First-principles data

| Compound | Case | Functional | Remark | Result |
|---|---|---|---|---|
| amorphous multicomponent oxide with In, Ga and Zn cations in a mole ratio of 3:2:1 | O atom (bonded to 2 In, 1 Ga and 1 Zn; 2.62 Å from the defect) at an O vacancy (charge 0; the missing O was bonded to 1 In, 1 Ga and 1 Zn; nearest metals Zn at 1.5 Å, Ga at 1.7 Å, In at 2.5 Å, In at 3.1 Å and Ga at 3.4 Å) | LAK on r2SCAN geometries | such values missed their lab check; a learned potential made the glass | nuclear quadrupole coupling constant C_Q of ¹⁷O -2.32 MHz |
| amorphous In-Ga oxide (In:Ga = 2:1) | O atom (bonded to 1 In and 2 Ga; to 2 In and 2 Ga without the defect; 2.84 Å from the defect) at an O vacancy (charge +2; the missing O was bonded to 1 In and 2 Ga; nearest metals Ga at 2.1 Å, In at 2.2 Å, Ga at 2.6 Å, Ga at 2.8 Å and In at 3.6 Å) | LAK on r2SCAN geometries | such values missed their lab check; a learned potential made the glass; includes a lasting rearrangement of the glass | nuclear quadrupole coupling constant C_Q of ¹⁷O 4.72 MHz |
| non-crystalline Ga-Zn oxide of metal composition Ga:Zn = 1:5 | O atom (bonded to 1 Ga and 3 Zn; 3.62 Å from the defect) at interstitial H (charge -1; as H on metal; nearest metals Zn at 1.8 Å, Zn at 1.8 Å, Zn at 2.6 Å, Zn at 2.8 Å and Zn at 2.8 Å) | r2SCAN | such values missed their lab check; a learned potential made the glass; usually not the lowest form at this charge | nuclear quadrupole coupling constant C_Q of ¹⁷O -3.26 MHz; electric field gradient asymmetry parameter 0.84 |
| am-Ga2O3 | O atom (bonded to 3 Ga at 1.85 to 2.03 Å), defect-free, melt-quenched sample 7 | HSE06 on r2SCAN geometries | such values missed their lab check; a learned potential made the glass | nuclear quadrupole coupling constant C_Q of ¹⁷O 6.12 MHz |